DFT results

Task: estimate the r²SCAN result for an O atom (bonded to 1 In, 1 Ga and 2 Zn; 2.69 Å from the defect) at an O vacancy (charge +2; the missing O was bonded to 1 In, 1 Ga and 1 Zn; nearest metals Ga at 1.8 Å, Zn at 1.8 Å, In at 2.2 Å, Zn at 2.8 Å and Zn at 3.3 Å) in low-density amorphous InGaZnO4 (5.53 g/cm³) (remark: such values missed their lab check; a learned potential made the glass).
Answer: ¹⁷O quadrupole coupling constant (C_Q) -3.09 MHz and electric field gradient asymmetry parameter 0.81

Task: estimate the HSE06 on r²SCAN geometries result for an O atom (bonded to 1 In and 2 Ga at 1.85 to 2.42 Å) in amorphous In-Ga-Zn oxide (In:Ga:Zn = 2:2:1) (defect-free, quenched sample 8) (remark: such values missed their lab check; a learned potential made the glass).
Answer: ¹⁷O quadrupole coupling constant (C_Q) 3.51 MHz

Q: What does HSE06 on r²SCAN geometries give for an O atom (bonded to 4 In; 3.42 Å from the defect) at an O vacancy holding one H (charge -1; as H on metal; the missing O was bonded to 3 In; nearest metals In at 1.9 Å, In at 2.0 Å, In at 2.4 Å, In at 2.7 Å and Zn at 4.0 Å) in amorphous InZnO_x (In/Zn = 5/1) (remark: such values missed their lab check; a learned potential made the glass; the structure isn't a minimum in HSE06; it may ionize in a larger cell; metals trap two of the electrons, and in HSE06 such forms are almost never as stable as charge +1)?
A: The ¹⁷O quadrupole coupling constant (C_Q) is 1.40 MHz.

Q: What does LAK on r²SCAN geometries give for an O atom (bonded to 1 In, 1 Ga and 1 Zn; 3.67 Å from the defect) at interstitial H (charge -1; as a hydroxyl; nearest metals Zn at 2.6 Å, In at 2.6 Å, In at 2.7 Å, Ga at 2.8 Å and Ga at 3.1 Å) in amorphous mixed oxide of indium, gallium and zinc in the atomic proportions 4:2:3 (remark: such values missed their lab check; a learned potential made the glass; it may ionize in a larger cell; metals trap two of the electrons, and in HSE06 such forms are almost never as stable as charge +1)?
A: The ¹⁷O quadrupole coupling constant (C_Q) is 5.13 MHz.

Task: estimate the HSE06 on r²SCAN geometries result for an O atom (bonded to 2 In and 1 Zn at 1.95 to 2.16 Å) in amorphous mixed oxide of indium, gallium and zinc in the atomic proportions 3:2:1 (defect-free, quenched sample 2) (remark: such values missed their lab check; a learned potential made the glass).
Answer: ¹⁷O quadrupole coupling constant (C_Q) 3.27 MHz

Q: What does HSE06 on r²SCAN geometries give for an O atom (bonded to 2 In and 1 Ga; 3.33 Å from the defect) at an O vacancy (charge 0; the missing O was bonded to 2 In and 2 Ga; nearest metals Ga at 1.8 Å, In at 1.9 Å, Ga at 2.2 Å, In at 2.7 Å and Ga at 3.3 Å) in amorphous InGaO_x (In/Ga = 3/1) (remark: such values missed their lab check; a learned potential made the glass; it may ionize in a larger cell)?
A: The ¹⁷O quadrupole coupling constant (C_Q) is 6.19 MHz.

Task: estimate the HSE06 on r²SCAN geometries result for an O atom (bonded to 3 Ga; 2.84 Å from the defect) at an O vacancy holding one H (charge -1; as H on metal; the missing O was bonded to 4 Ga; nearest metals Ga at 1.2 Å, Ga at 1.5 Å, Ga at 3.2 Å, Ga at 3.4 Å and Ga at 3.4 Å) in amorphous-phase Ga2O3 (remark: such values missed their lab check; a learned potential made the glass; metals trap two of the electrons, and in HSE06 such forms are almost never as stable as charge +1).
Answer: ¹⁷O quadrupole coupling constant (C_Q) 5.79 MHz

Task: estimate the HSE06 on r²SCAN geometries result for an O atom (bonded to 2 In and 1 Zn; 3.95 Å from the defect) at an O vacancy holding one H (charge -1; as H on metal; the missing O was bonded to 1 In, 1 Ga and 1 Zn; nearest metals In at 2.2 Å, In at 2.6 Å, Ga at 3.3 Å, Zn at 3.6 Å and Ga at 3.8 Å) in amorphous mixed oxide of indium, gallium and zinc in the atomic proportions 2:1:1 (remark: such values missed their lab check; a learned potential made the glass; it may ionize in a larger cell; metals trap two of the electrons, and in HSE06 such forms are almost never as stable as charge +1; includes a lasting rearrangement of the glass).
Answer: ¹⁷O quadrupole coupling constant (C_Q) 5.17 MHz

Q: What does HSE06 on r²SCAN geometries give for an O atom (bonded to 1 In and 3 Zn; 3.86 Å from the defect) at interstitial H (charge -1; as H on metal; nearest metals Zn at 1.9 Å, In at 2.0 Å, In at 2.2 Å, Zn at 3.2 Å and Ga at 3.3 Å) in amorphous mixed oxide of indium, gallium and zinc in the atomic proportions 5:1:6 (remark: such values missed their lab check; a learned potential made the glass; usually not the lowest form at this charge)?
A: The ¹⁷O quadrupole coupling constant (C_Q) is -2.67 MHz.

Q: What does r²SCAN with semicore states give for an O atom (bonded to 3 In and 1 Zn at 1.91 to 2.17 Å) in amorphous mixed oxide of indium, gallium and zinc in the atomic proportions 5:1:3 (defect-free, quenched sample 1) (remark: such values missed their lab check; a learned potential made the glass)?
A: The ¹⁷O quadrupole coupling constant (C_Q) is -2.38 MHz.

Q: What does r²SCAN give for an O atom (bonded to 2 In, 1 Ga and 1 Zn; 2.74 Å from the defect) at interstitial H (charge +1; as a hydroxyl; nearest metals In at 2.5 Å, Zn at 2.5 Å, Zn at 2.5 Å, Ga at 2.9 Å and In at 3.2 Å) in amorphous mixed oxide of indium, gallium and zinc in the atomic proportions 1:1:2 (remark: such values missed their lab check; a learned potential made the glass)?
A: The ¹⁷O quadrupole coupling constant (C_Q) is -3.54 MHz and the electric field gradient asymmetry parameter is 0.63.

Task: estimate the LAK on r²SCAN geometries result for an O atom (bonded to 3 In and 1 Ga; to 3 In and 1 Zn without the defect; 2.04 Å from the defect) at an O vacancy holding one H (charge +1; as H on metal; the missing O was bonded to 2 In and 1 Ga; nearest metals Ga at 1.6 Å, In at 2.2 Å, In at 2.6 Å, In at 3.2 Å and In at 3.6 Å) in amorphous mixed oxide of indium, gallium and zinc in the atomic proportions 3:1:1 (remark: such values missed their lab check; a learned potential made the glass).
Answer: ¹⁷O quadrupole coupling constant (C_Q) -3.46 MHz

Task: estimate the r²SCAN result for an O atom (bonded to 2 In and 2 Zn; 3.03 Å from the defect) at an O vacancy (charge 0; the missing O was bonded to 4 In; nearest metals In at 1.7 Å, In at 1.9 Å, In at 2.4 Å, In at 2.7 Å and In at 3.5 Å) in amorphous mixed oxide of indium, gallium and zinc in the atomic proportions 4:1:1 (remark: such values missed their lab check; a learned potential made the glass; the sign means little, as η is near 1).
Answer: ¹⁷O quadrupole coupling constant (C_Q) 3.77 MHz and electric field gradient asymmetry parameter 0.92

Q: What does HSE06 on r²SCAN geometries give for an O atom (bonded to 1 In and 3 Zn at 1.92 to 2.20 Å) (the higher in coupling of 2 such) in amorphous In-Zn oxide (In:Zn = 1:3) (defect-free, quenched sample 3) (remark: such values missed their lab check; a learned potential made the glass)?
A: The ¹⁷O quadrupole coupling constant (C_Q) is 2.79 MHz.

Task: estimate the HSE06 on r²SCAN geometries result for an O atom (bonded to 1 In and 3 Zn at 1.91 to 2.15 Å) in amorphous In-Ga-Zn oxide (In:Ga:Zn = 1:1:4) (defect-free, quenched sample 1) (remark: such values missed their lab check; a learned potential made the glass).
Answer: ¹⁷O quadrupole coupling constant (C_Q) 2.90 MHz

Task: estimate the HSE06 on r²SCAN geometries result for an O atom (bonded to 3 Ga; 3.08 Å from the defect) at an O vacancy holding one H (charge -1; as H on metal; the missing O was bonded to 2 Ga and 2 Zn; nearest metals Ga at 1.4 Å, Ga at 1.7 Å, Ga at 2.1 Å, Ga at 3.0 Å and Ga at 3.6 Å) in amorphous GaZnO_x (Ga/Zn = 5/1) (remark: such values missed their lab check; a learned potential made the glass; metals trap two of the electrons, and in HSE06 such forms are almost never as stable as charge +1).
Answer: ¹⁷O quadrupole coupling constant (C_Q) 5.50 MHz

Task: estimate the HSE06 on r²SCAN geometries result for an O atom (bonded to 3 In; 1.48 Å from the defect) at an O vacancy holding one H (charge +1; as H on metal; the missing O was bonded to 3 In; nearest metals In at 1.6 Å, In at 2.2 Å, In at 2.4 Å, In at 3.1 Å and In at 3.8 Å) in amorphous-phase In2O3 (remark: such values missed their lab check; a learned potential made the glass; includes a lasting rearrangement of the glass).
Answer: ¹⁷O quadrupole coupling constant (C_Q) 5.72 MHz

Q: What does HSE06 on r²SCAN geometries give for an O atom (bonded to 3 In and 1 Zn; 2.80 Å from the defect) at interstitial H (charge -1; as a hydroxyl; nearest metals Zn at 2.6 Å, In at 2.7 Å, In at 2.7 Å, In at 2.8 Å and Zn at 3.0 Å) in amorphous In-Ga-Zn oxide (In:Ga:Zn = 2:1:2) (remark: such values missed their lab check; a learned potential made the glass; metals trap two of the electrons, and in HSE06 such forms are almost never as stable as charge +1; includes a lasting rearrangement of the glass)?
A: The ¹⁷O quadrupole coupling constant (C_Q) is 2.87 MHz.

Task: estimate the HSE06 on r²SCAN geometries result for an O atom (bonded to 3 In; 3.77 Å from the defect) at interstitial H (charge -1; as a hydroxyl; nearest metals In at 2.4 Å, In at 2.5 Å, In at 2.5 Å, In at 2.6 Å and In at 3.1 Å) in amorphous In-Ga-Zn oxide (In:Ga:Zn = 10:1:1) (remark: such values missed their lab check; a learned potential made the glass; it may ionize in a larger cell; metals trap two of the electrons, and in HSE06 such forms are almost never as stable as charge +1; includes a lasting rearrangement of the glass).
Answer: ¹⁷O quadrupole coupling constant (C_Q) 4.17 MHz

Task: estimate the HSE06 on r²SCAN geometries result for an O atom (bonded to 2 In and 2 Zn; 3.31 Å from the defect) at an O vacancy holding one H (charge -1; as H on metal; the missing O was bonded to 1 In, 2 Ga and 1 Zn; nearest metals Ga at 1.3 Å, In at 1.7 Å, Zn at 2.7 Å, Ga at 3.1 Å and Zn at 3.3 Å) in amorphous mixed oxide of indium, gallium and zinc in the atomic proportions 2:1:3 (remark: such values missed their lab check; a learned potential made the glass; metals trap two of the electrons, and in HSE06 such forms are almost never as stable as charge +1; the sign means little, as η is near 1).
Answer: ¹⁷O quadrupole coupling constant (C_Q) -2.58 MHz

Task: estimate the r²SCAN result for an O atom (bonded to 1 In and 2 Ga at 1.84 to 2.18 Å) (the higher in coupling of 2 such) in amorphous mixed oxide of indium, gallium and zinc in the atomic proportions 2:3:1 (defect-free, quenched sample 2) (remark: such values missed their lab check; a learned potential made the glass).
Answer: ¹⁷O quadrupole coupling constant (C_Q) 5.24 MHz and electric field gradient asymmetry parameter 0.64

Q: What does r²SCAN give for an O atom (bonded to 2 In and 2 Ga; 3.51 Å from the defect) at an O vacancy holding one H (charge +1; as H on metal; the missing O was bonded to 3 Ga; nearest metals Ga at 1.9 Å, Ga at 2.1 Å, Ga at 2.3 Å, In at 3.0 Å and Ga at 3.4 Å) in amorphous InGaO_x (In/Ga = 1/5) (remark: such values missed their lab check; a learned potential made the glass)?
A: The ¹⁷O quadrupole coupling constant (C_Q) is 1.95 MHz and the electric field gradient asymmetry parameter is 0.80.

Q: What does r²SCAN with semicore states give for an O atom (bonded to 3 Ga at 1.88 to 1.89 Å) in amorphous InGaO_x (In/Ga = 1/2) (defect-free, quenched sample 1) (remark: such values missed their lab check; a learned potential made the glass)?
A: The ¹⁷O quadrupole coupling constant (C_Q) is 6.40 MHz.

Q: What does r²SCAN give for an O atom (bonded to 4 In; 2.99 Å from the defect) at an O vacancy holding one H (charge +1; as H on metal; the missing O was bonded to 3 In and 1 Ga; nearest metals Ga at 1.8 Å, In at 2.3 Å, In at 2.4 Å, Ga at 3.2 Å and In at 3.3 Å) in amorphous InGaO_x (In/Ga = 1/1) (remark: such values missed their lab check; a learned potential made the glass)?
A: The ¹⁷O quadrupole coupling constant (C_Q) is 4.37 MHz and the electric field gradient asymmetry parameter is 0.44.

Q: What does HSE06 on r²SCAN geometries give for an O atom (bonded to 1 Ga and 2 Zn; 3.72 Å from the defect) at interstitial H (charge -1; as H on metal; nearest metals Zn at 1.6 Å, Zn at 1.7 Å, Zn at 3.2 Å, Zn at 3.2 Å and Zn at 3.2 Å) in amorphous GaZnO_x (Ga/Zn = 1/5) (remark: such values missed their lab check; a learned potential made the glass; usually not the lowest form at this charge; the sign means little, as η is near 1)?
A: The ¹⁷O quadrupole coupling constant (C_Q) is -4.94 MHz.